Calculated properties

BCl3/Pt(111), clean surface, molecular adsorption, coverage 0.94 nm⁻² by r2SCAN+rVV10 => shortest bond from adsorbate Cl to surface Pt 2.44 Å, shortest bond from adsorbate B to surface Pt 2.08 Å, maximum adsorption-induced B–Cl bond length change 0.189 Å